Crystal & Symmetry & System & Method & Remark & Surface energy γ [J/m2] \\
\hline
(0001)-oriented RhAl3 surface & P63/mmc, No. 194 & thickness t = 11.6 Å & rev-vdW-DF2 & doubtful: it includes the strain energy of another functional's geometry & 1.53 \\